Simulation summary

## CoNiSi$_{4}$ (100) surface (space group P4/nmm, tetragonal), 7.5 Å thin film
DFT (r2SCAN) results
calculated energy gap: 0.00 eV

## AlCdGa$_{3}$MgO$_{8}$ (space group R3m, rhombohedral)
HSE06@PBE results
calculated energy gap: 4.15 eV